Calculated properties

trigonal ordered Ga<sub>0.5</sub>Al<sub>0.5</sub>As (P3m1, #156) by DFT-PBEsol => formation energy -0.36 eV per atom
Li2PbSn (F-43m) by DFT (LDA) => formation energy -0.21 eV per atom
orthorhombic Au<sub>2</sub>BiCu<sub>2</sub>Sn (Cmcm, #63) by DFT-PBEsol => formation energy -0.05 eV per atom
TiPt (R-3m) by RPA@r2SCAN => formation energy -0.56 eV per atom